Within GGA-PBE, Li2TaNbO6 (lithium tantalum niobium oxide) in No. 5 (biaxially strained by -3% in the (001) plane) is found to have a mean atomic volume of 12 Å3/atom. Within WC, Fe2CoNi5 intermetallic in No. 47 (biaxially strained by -0.8% in the (100) plane) is found to have a magnetization M of 1.3 μB/atom. NaLiIn2Te2 (sodium lithium indium telluride) in No. 164 (in the NaLiAu2Te2 lattice) was studied in GGA-PBE, where its average distance from each atom to its closest neighbor equals 2.992 Å and its mean distance between the indium site and the 3 closest atoms equals 2.934 Å. Within GGA-PBEsol, SnGe2SiO8 in No. 44 (remark: doubtful: it includes the strain energy of another functional's geometry) is found to have a ΔEf of -2.0 eV per atom. ZnGe3O7 in C2 was studied in GGA-PBEsol, where its mean atomic volume equals 11 Å3/atom. zinc metasilicate in No. 12 was studied in GGA-PBE, where its shortest Zn–neighbor distance in the first coordination shell equals 1.922 Å and its d_max from Zn to its first coordination shell equals 2.035 Å. Within LDA, Cd4SSe3 in No. 123 is found to have a mean atomic volume of 21 Å3/atom. BaSrZr2O6 (barium strontium zirconium oxide) in No. 123 was studied in HSE06@PBE, where its calculated min. direct gap equals 5.434 eV.